Simulation summary

| compound | case | theory | remark | result |
|---|---|---|---|---|
| Ru2P contact to 3C-SiC(001) | - | r2SCAN with HSE06 band edges | this method failed its lab check | electron barrier 0.58 eV; hole barrier 1.65 eV |
| Ca5Ge3 contact to Si(111) | - | r2SCAN with HSE06 band edges | - | electron barrier 0.71 eV; hole barrier 0.41 eV |
| amorphous Ca0.9Hf0.1O1.1/GaN stack | - | r2SCAN with hybrid band edges | a learned potential made the glass; this method failed a lab check: barrier for electrons | electron barrier 1.113 eV |
| Al in place of Si at the interface of NiSi(001) on Si(001) | 1.12×10¹⁴ per cm² | r2SCAN | an idealized interface; this method failed its lab check | electron barrier 0.66 eV; hole barrier 0.12 eV |
| HfO2(101) (tetragonal zirconia type)–Pd(111) interface | - | r2SCAN+rVV10 with HSE06 band edges | - | electron barrier 3.14 eV |
| VRh3 contact to diamond(111) | - | r2SCAN with HSE06 band edges | this method failed its lab check | electron barrier 4.53 eV; hole barrier 0.77 eV |
| NbB2 contact to SiGe(001) | - | r2SCAN with HSE06 band edges | this method failed its lab check | electron barrier 0.73 eV; hole barrier 0.30 eV |
| amorphous Si0.7Al0.3O1.13N0.48 on GaN | - | r2SCAN with hybrid band edges | a learned potential made the glass; this method failed a lab check: barrier for electrons | electron barrier 2.974 eV |